{"compound": "Al_2 on bare Ge(100)-p(2×2) with tilted (buckled) dimers", "system": "lowest-energy isomer identified, without surface reaction", "method": "HSE06+D3(BJ)//r2SCAN+rVV10", "remark": "the same calculation in r2SCAN+rVV10 missed its lab check; may include a change of the surface itself; the intact adatom is only metastable", "energy gain per atom on clustering of isolated adatoms (positive if clustering is favourable) [eV]": 0.69, "detachment energy of one atom to an isolated adatom [eV]": 1.37}
{"compound": "CH2CC(ads) on NiAl(100) with Al termination", "method": "rev-vdW-DF2", "net charge of the adsorbed species by Bader analysis [e]": -2.63, "change in work function due to adsorption of one adsorbate per 1.0 nm² [eV]": 0.04, "wavenumber of the stiffest harmonic adsorbate mode [1/cm]": 3063}
{"compound": "rutile SnO2", "space_group": "P42/mnm", "system": "Rh on Sn's site, charge +1, spin 1, about D2h symmetry, nucleus: Sn with 6 O at 2.05 to 2.13 Å, 3.73 Å from the atom with the most spin, mean of 4 alike", "method": "DFT-HSE06", "spin density integrated over the atom's Voronoi cell [electrons]": -0.001, "site-projected net spin of s character (PAW sphere) [electrons]": -0.001, "p-projected spin magnetization within the atom's PAW sphere [electrons]": -0.001}
{"compound": "hydroxylated m-HfO2(-111) with 2.3 terminal and 2.3 bridging OH groups per nm²", "system": "band of the bend of OH bonded to two Hf (the highest in wavenumber of 5 such; one mode per cell) at the reacting site after the step O-H* + TiCl4 → O-TiCl3* + HCl, A_cell = 1.3 nm²", "method": "r2SCAN+rVV10", "remark": "such values missed their lab check in r2SCAN+rVV10; the product may have lower forms", "harmonic frequency [1/cm]": 1084, "harmonic vibrational frequency upon H-to-D isotopic substitution [1/cm]": 786}